PBEsol, quasi-harmonic to first order run on Ru2YSi2 (I4/mmm, tetragonal) finished: isochoric thermal pressure coefficient at 300 K calculated with the PBEsol functional = 3.27 MPa/K, axial thermal expansivity αa at T = 300 K using the PBEsol functional = 5.2 10⁻⁶/K, αb (300 K, PBEsol) = 5.2 10⁻⁶/K, αc (300 K, PBEsol) = 9.9 10⁻⁶/K
r2SCAN meta-GGA run on hexagonal Laves phase Os2Zr finished: net magnetization = 0.00 μ_B/atom